an AB-type thermal ALD process for Ru on Ru(101̄1) (A = Ru(acac)2(CO)₂, B = O₂) (doses: 10 Pa for 2 s then 100 Pa for 10 s, with 5 s purges, acac: acetylacetonate) was studied in a mean-field microkinetic model on RPBE//rev-vdW-DF2 (worse than guessing on published processes) (remark: this model missed its lab check; the precursor already loosens a ligand as it lands; the model has no sink for the precursor's carbon, so any that stays limits growth; saturation is unsure, as dense layers rebuild the surface; etching; that may be false, as this functional puts deposition too far uphill; etching may be this functional's error), where its net growth per cycle (GPC) of Ru at 400 °C equals -0.61 atoms/nm².

Within r²SCAN-D4//ωB97X-D3(BJ), the gas-phase dissociative ionization e⁻ + GaMe3(thf) → GaMe2(thf)⁺ + CH3 + 2 e⁻ (thf: tetrahydrofuran) (remark: not checked against measurements) is found to have a thermodynamic energy threshold E_thr at 0 K of 7.81 eV.